Task: estimate the DFT (r2SCAN) result for an O atom (bonded to 2 In and 1 Zn; 3.02 Å from the defect) at interstitial H (charge -1; as H on metal; nearest metals Zn at 1.6 Å, In at 2.1 Å, Zn at 2.5 Å, Ga at 2.5 Å and Zn at 3.2 Å) in amorphous In-Ga-Zn oxide (In:Ga:Zn = 2:1:2) (remark: not checked against measurements; a learned potential made the glass; usually not the lowest form at this charge; includes a lasting rearrangement of the glass; without the cell's charged background, about 0.2 eV higher per unit of positive charge; with the core hole its sign may differ).
Answer: O 1s binding energy shift in the initial-state approximation, relative to the O mean in the pristine film -0.41 eV and initial-state ΔBE(O 1s) vs. the same atom without the defect 0.09 eV

Q: What does hybrid DFT (HSE06) give for the C interstitial near the SiO2/4H-SiC(11-20) interface (0.9 Å into the 4H-SiC from interface 1, bonded to 1 C + 2 Si at charge +2, bonded to 1 C + 3 Si at charge -2) (remark: one site in one model; a lower state of another sort isn't counted; the defect moves or rebonds away from this site; this method missed its lab check; includes rebonding)?
A: The vertical transition level for charge +1 to 0 above the VBM of 4H-SiC is 1.65 eV, the reorganization energy in the final charge state, q = +1 → 0 is 0.89 eV, the vertical transition level for charge 0 to +1 above the VBM of 4H-SiC is 0.15 eV, the reorganization energy in the final charge state, q = 0 → +1 is 0.62 eV and the 1D configuration coordinate offset ΔQ, charge states +1/0 is 9.0 amu^½ Å.

Task: estimate the r2SCAN on HSE06 geometries result for arsenic replacing oxygen (AsO) in beta-Ga2O3 (space group No. 12) (charge 0, spin 1/2, on the O site with 3 Ga at a mean 1.91 Å, about Cs symmetry, nucleus: As with 3 Ga at 2.26 to 2.34 Å, part of the defect and with the most spin) (remark: this charge is never the stable one; the isotropic part lacks core polarization; in a test radical the isotropic part was over 25% off the all-electron value).
Answer: isotropic part of the ⁷⁵As hyperfine interaction 255 MHz and b(⁷⁵As) (anisotropic hf term, A∥ = a + 2b) 226 MHz

Task: estimate the harmonic transition-state theory on optB88-vdW//rev-vdW-DF2 result for the surface reaction CH2CHCH2* → CH2CCH2* + H* on the Si-terminated MnP-type RhSi(011) surface (axes b < a < c) (remark: the same calculation in rev-vdW-DF2 missed its lab check on barriers).
Answer: log10 of the rate constant of the forward reaction in s⁻¹ at 200 °C -0.5, log10 of the rate constant of the forward reaction in s⁻¹ at 300 °C 1.8, log10 of the rate constant of the forward reaction in s⁻¹ at 400 °C 3.4 and 300 °C reverse rate constant per site at unit coverages, log10(k/s⁻¹) 5.4

Task: estimate the hybrid DFT (HSE06) result for an N vacancy in the interfacial region of pseudomorphic Al0.25Ga0.75N on GaN(0001) (6.1 Å into the Al0.25Ga0.75N from interface 1, the Ga-face (0001) of GaN against Al0.25Ga0.75N, site bonded to 1 Al + 3 Ga) (remark: one site in one model).
Answer: total spin magnetic moment (q = 0) 1 Bohr magnetons, closest Ga–Ga distance across the vacancy at charge 0 2.94 angstrom and largest Hirshfeld atomic magnetic moment, on Ga, in charge state 0 0.20 Bohr magnetons

Q: What does r2SCAN+rVV10 give for P42/nmc tetragonal Hf0.5Zr0.5O2, Sr on 6.25% of cation sites, compensating O vacancies on 3.12% of O sites (zero external stress, random alloy modelled by one Hf15Zr15Sr2O62 SQS) (remark: the tetragonal cell is distorted, and is tetragonal only on average)?
A: The mass density is 8.002 g/cc and the effective frequency of the polar lattice vibrations is 244 cm⁻¹.

Task: estimate the rev-vdW-DF2//r2SCAN+rVV10 result for an inhibitor layer of dichlorodimethylsilane (bound by SiMe2Cl2 → SiC2H5Cl2* + ½ H2) on bare Ru(0001) (1.57 nm² cell) (remark: r2SCAN+rVV10 missed its lab check on layers' densities and losses; a denser layer of further products may form; a molecule has in effect broken).
Answer: coverage at saturation, defined by site exhaustion or by further molecules gaining over 0.6 eV less than the first 2.5 molecules per nm²

Task: estimate the rev-vdW-DF2 result for CH3CH(CH3)NCHCNCH(CH3)CH3 adsorbed on Si-terminated CoSi2(111) (remark: this method missed its lab check).
Answer: E_f [CH4(g)/NH3(g)/H2(g) reference] 5.97 eV

Task: estimate the PBE0-D3(BJ)//ωB97X-D3(BJ) result for the gas-phase dissociation ZnMe(NHMe) → ZnMe + NHMe (remark: not checked against measurements).
Answer: BDE at 0 K 3.09 eV

Q: What does LDA on r2SCAN+rVV10 geometries give for a shorted capacitor of polar (Pca21) Hf0.5Zr0.5O2 (111) between Ru(0001) electrodes (6 cation planes thick, ordered alloy, hcp Ru strained to fit the film, abrupt single-domain model, polarization counted from cubic fluorite, with 1/2 O removed for each outermost cation at its top interface, polarized away from the top interface) (remark: not checked against measurements; includes any change in the interface's reconstruction)?
A: The uncorrected oxygen removal energy at the stoichiometric interface with respect to O2 at 0 K is 4.13 eV per O removed.

Q: What does r2SCAN+rVV10 give for an O atom (in C3H9OSi; bonded to C and Si, and to Al of the surface) of reacted SiMe3(OMe) (split into C3H9OSi (on Al and O) and CH3 (on Al)) on Al2O3(0001) (α phase, clean surface) (areal coverage of 0.73 per square nanometer) (remark: other products may be lower)?
A: The oxygen–carbon bond length is 1.45 angstrom, the oxygen–silicon bond length is 1.76 angstrom, the bond length between adsorbate O and surface Al is 1.85 angstrom and the vertical offset Δz from the highest non-H atom of the pre-adsorption surface is 2.0 angstrom.

Q: What does DD-r2SCAN give for carbon replacing oxygen (CO) in HfZrO4 (space group No. 7) (ordered alloy, ground-state structure in each charge state) (remark: not checked against measurements)?
A: The lowest of the three principal elastic dipole components, charge +2, Fermi level pinned to the VBM (positive = lattice dilation) is 2.7 eV, the intermediate principal value of the elastic dipole tensor (positive = expansive) for charge state +2, Fermi level at the VBM is 6.0 eV and the P1 in the +2 charge state for EF = Ev (elastic dipole principal values ordered P1 ≥ P2 ≥ P3, positive for dilatation of the crystal) is 12.2 eV.